Computed values

Q: What does transition-state theory on r²SCAN+rVV10 give for the reaction O-H* + Hf(NMe2)4 → O-Hf(NMe2)3* + HNMe2 (Hf(NMe2)4 = tetrakis(dimethylamido)hafnium) at a full inhibitor layer of p-toluidine (bound by toluidine + OH* → C7H8N* + H2O; 4.2 per nm²), less one molecule per cell, on amorphous HfO2 with 6.7 OH/nm² (1.19 nm² supercell, gas pressure 10 Pa) (remark: not checked against measurements; from a constrained structure, not a true saddle; one patch of a glass that a learned potential made; with estimated vibrations)?
A: The log10 of the attempt frequency for reaction from the adsorbed state in s⁻¹ at 250 °C is 9.9 and the log10 of the first-order rate constant for reaction of the adsorbed species, in s⁻¹, at 250 °C is -17.5.